{"compound": "In-Ga-Zn oxide (amorphous, 1:1:2 metal atomic ratio)", "system": "O atom (bonded to 1 In and 3 Zn; 3.90 Å from the defect) at interstitial H (charge +1; as a hydroxyl; nearest metals Zn at 2.5 Å, Zn at 2.5 Å, In at 2.7 Å, In at 2.7 Å and In at 2.7 Å)", "method": "HSE06 on r²SCAN geometries", "remark": "such values missed their lab check; a learned potential made the glass; includes a lasting rearrangement of the glass", "¹⁷O quadrupolar coupling constant C_Q [MHz]": -2.79}
{"compound": "amorphous indium-zinc oxide (1:5 In:Zn)", "system": "Zn atom (bonded to 4 O; 3.73 Å from the defect) at an O vacancy (charge +2; the missing O was bonded to 4 Zn; nearest metals Zn at 1.9 Å, Zn at 2.2 Å, Zn at 2.5 Å, Zn at 2.5 Å and Zn at 3.3 Å)", "method": "r2SCAN", "remark": "such values missed their lab check; a learned potential made the glass", "QCC C_Q for Zn-67 [MHz]": 22.3, "electric-field-gradient (EFG) asymmetry η": 0.21}
{"compound": "zinc-blende ZnS", "system": "v_Zn defect, μ_tot(q = 0) = 0 μB, μ_tot(q = -1) = 1 μB", "method": "r2SCAN", "remark": "the spin is unsure; one charge is never the lowest (negative U); one vibration describes it poorly; less sure for a partly filled level; from an extrapolated curve; such barriers missed their lab check, and real ones can be far lower", "nonradiative electron capture barrier in the Marcus approximation, charge state 0 before capture [eV]": 0.04, "classical hole-capture energy barrier from the crossing of the configuration-coordinate curves, initial charge -1 [eV]": 0.70, "hole capture barrier from Marcus theory (initial charge state -1) [eV]": 0.42}
{"compound": "isolated slab with 6 metal-atom layers built from bulk P21/c ZrO2 in the (-111) orientation", "system": "with 2 H2O taken up on each face, doped with 1 La for Zr and 1 interstitial H per 44 Å² cell, dopants in the outermost cation layer", "method": "PBEsol on r²SCAN+rVV10 geometries", "remark": "not checked against measurements; sensitive to the arrangement of H", "vacuum-level offset of the doped film minus that of the undoped film (dopant-side face relative to the opposite face) [eV]": -0.63}
{"compound": "formation of 2 O* from surface-bound O2 on the (211) facet of Rh with 1.7 Cp rings per nm² already adsorbed", "system": "lateral cell area: 1.78 nm²", "method": "RPBE//rev-vdW-DF2", "remark": "it may split as it lands; the search may have missed a lower arrangement of the layer", "activation energy (Ea) relative to the adsorbed reactant state [eV]": 0.20}
{"compound": "amorphous HfO2 on amorphous In2O3", "system": "O atom (bonded to 4 In at 2.09 to 2.30 Å; 3.8 Å from the defect's centre; 4.8 Å into the amorphous In2O3 from the interface) at an O vacancy (charge +2; 2.6 Å into the amorphous In2O3 from the interface) in a stack", "method": "HSE06", "remark": "one small model of the interface; includes a wider rearrangement of the stack", "IAO partial charge on O in the ground state [e]": -0.81}
{"compound": "gas-phase silylation Rh(EtCp)(cod) + SiH4 → Rh(SiH3)(cod) + EtCpH", "system": "EtCpH: 1-ethylcyclopentadiene, cod: 1,5-cyclooctadiene", "method": "PBE0-D3(BJ)//ωB97X-D3(BJ)", "remark": "not checked against measurements", "heat of reaction ΔH at 298 K [kJ mol⁻¹]": 167.0}
{"compound": "atomic F on the Mo/Si-terminated tetragonal MoSi2(110) surface", "system": "F areal density 1.9 nm⁻², minimum-energy site", "method": "rev-vdW-DF2", "remark": "this method missed its lab check on pure metals", "adsorption energy of F from gaseous HF with release of ½ H2(g), negative for exothermic adsorption [eV]": -1.07}
{"compound": "Si at the Σ11 symmetric tilt grain boundary of bcc W with boundary plane (113) and tilt axis [1-10]", "system": "solute on the W site 1.2 Å away from the interface plane, boundary area of 1.00 nm² per solute atom", "method": "r2SCAN", "remark": "this method missed its lab check", "solute binding energy relative to a substitutional site in bulk W, negative if bound [eV]": -1.09}
{"compound": "complex of one oxygen vacancy and one added nitrogen atom near the boundary between an amorphous Al2O3 film and bixbyite-phase In2O3(001)", "system": "in the amorphous Al2O3, 1.2 Å away from interface 1", "method": "HSE06", "remark": "one site in one model; includes a wider rearrangement of the stack; this method missed its lab check", "+4/+2 ionization level above the VBM of bixbyite In2O3 [eV]": 1.86}
{"compound": "zinc-blende GaP", "system": "Mg_Ga-v_P pair, charge -3, spin 1/2, about Cs symmetry, nucleus: P with 4 Ga at 2.35 to 2.51 Å, 2.51 Å from the atom with the most spin, mean of 2 alike", "method": "HSE06", "integrated spin magnetization in the atom's Voronoi volume [electrons]": 0.081, "Ns↑ − Ns↓ in the atom's PAW sphere [electrons]": 0.012, "p-projected spin magnetization within the atom's PAW sphere [electrons]": 0.035, "d-projected spin magnetization within the atom's PAW sphere [electrons]": 0.003}
{"compound": "cubic Y2O3", "space_group": "Ia-3", "system": "F on O's site next to N on O's site, charge +1, spin 1/2, about C1 symmetry, nucleus: Y with 5 O at 2.21 to 2.32 Å and 1 N at 2.48 Å, 2.48 Å from the atom with the most spin", "method": "HSE06", "remark": "the isotropic part lacks core polarization", "⁸⁹Y isotropic hyperfine coupling constant [MHz]": -20.1, "⁸⁹Y uniaxial hyperfine constant (A∥ − a_iso)/2 [MHz]": -6.72}